Computed values

* beta-silicon nitride, antimony replacing nitrogen (Sb_N), charge -3, spin 1/2, on the N site with 3 Si at a mean 1.74 Å, about C1 symmetry, nucleus: N with 3 Si at 1.71 to 1.78 Å, 4.25 Å from the atom with the most spin: r2SCAN on HSE06 geometries (remark: this charge is never the stable one) ¹⁴N quadrupole coupling constant e²qQ/h -2.18 MHz, Voronoi atomic spin population ρ 0.043 electrons